DFT results

Formula & Symmetry & Case & Method & Remark & Result \\
\hline
MgSiP2 & Pna21 & - & HSE06 with spin-orbit coupling where it matters, at 300 K & - & HSE06 density-of-states hole mass m$_{dh}$ 0.78 m_e \\
ThRu$_{3}$ & Cmcm & - & r2SCAN meta-GGA & - & shear modulus G 63 GPa; Young modulus 165 GPa \\
hexagonal PuGa$_{3}$ & - & - & r2SCAN meta-GGA & - & maximum local moment m$_{max}$ 5.00 Bohr magnetons; magnetization 0.00 T; magnitude of the spin polarisation P at the Fermi energy 0.00 %; energy gain of the FM state over the most stable alternative spin configuration -63 meV per magnetic atom \\
Lu$_{4}$Sc$_{4}$GaAl$_{7}$O$_{24}$ & P$\bar{1}$ & - & HSE06 hybrid DFT & - & electronic contribution to the dielectric constant 3.82; lowest optical phonon frequency ω$_{opt}$(Γ) 86 cm⁻¹; maximum zone-center phonon frequency with LO-TO splitting 796 cm⁻¹ \\
KCa$_{7}$InSn$_{6}$Te$_{7}$O$_{42}$ & P3 & - & r²SCAN+rVV10 & - & V/N 13.5 Å^3/atom \\
In2Al3P5 & Cmc21 & (100) surface & r2SCAN meta-GGA & - & surface energy γ 0.72 J m-2 \\
Ir$_{3}$PdSi$_{2}$ (100) & P$\bar{4}$m2 & - & r2SCAN meta-GGA & - & surface energy γ 2.12 J m-2 \\
Mg$_{13}$InTe$_{7}$Se$_{7}$ (10$\bar{1}$1) & R3 & - & r2SCAN meta-GGA & - & surface energy γ 0.50 J m-2 \\
Cr3Si-type Zr$_{3}$Hg & - & - & r2SCAN meta-GGA & - & bulk elastic modulus 110 GPa \\
Ti16Ge8O47Se & P1 & no spin & HSE06 hybrid DFT & - & V/N 19.7 Å^3/atom \\
Rb$_{2}$Zn$_{2}$O$_{3}$ & C2/m & - & HSE06 hybrid DFT & - & ΔH$_{f}$ -1.35 eV atom⁻¹ \\
ZrPo3 & P21/m & (001) surface & r²SCAN+D4 & - & surface energy γ 0.15 J m-2 \\
InSbS4 & P2/m & - & r²SCAN+rVV10 & - & ΔH$_{f}$ -0.40 eV atom⁻¹ \\
TbPtSn & P$\bar{6}$2m & - & DFT (PBEsol) & - & V/N 21.2 Å^3/atom \\
Sc$_{13}$Ru$_{7}$IrPt$_{6}$Si (031) & P1 & - & r2SCAN meta-GGA & - & surface energy γ 1.91 J m-2 \\
MgBe$_{12}$C$_{5}$N$_{2}$ & P$\bar{3}$m1 & - & r²SCAN+rVV10 & - & mass density 2.64 g/cm3; decomposition energy (negative if stable) 8 meV atom⁻¹; energy of cohesion 5.36 eV atom⁻¹ \\
Cu$_{2}$ZnSnTeSe$_{3}$ & Cm & - & HSE06 hybrid DFT & - & computed VBM–CBM gap 0.53 eV \\
Cu4Al20TeS31 & P1 & - & derived from HSE06, and from the study of doping limits (r²SCAN+rVV10, against HSE06's band edges) & - & energy difference between the n-type and p-type doping limits 0.96 eV \\
Ti$_{2}$TaMo$_{2}$Ru$_{2}$ & Pnma & - & r2SCAN meta-GGA & - & shear modulus G 120 GPa; Young modulus 308 GPa \\
Co$_{2}$SiP & C2/m & - & r2SCAN meta-GGA & - & shear modulus G 127 GPa; Young modulus 316 GPa \\
ScInAl$_{2}$O$_{6}$ (01$\bar{1}$1) & P$\bar{3}$m1 & - & r2SCAN meta-GGA & may be polar & surface energy γ 2.18 J m-2 \\
BeAl2GeAs4 & I-42m & - & r2SCAN meta-GGA & - & V/N 21.4 Å^3/atom \\
BaSc$_{2}$HfInCO (001) & P4/nmm & - & r2SCAN meta-GGA & - & E$_{vac}$ − E$_{F}$ 1.69 eV \\
Zr$_{5}$AgHg$_{2}$ & P$\bar{4}$m2 & - & r2SCAN meta-GGA & - & maximum local moment m$_{max}$ 0.70 Bohr magnetons; magnetization 0.20 T; magnitude of the spin polarisation P at the Fermi energy 8 % \\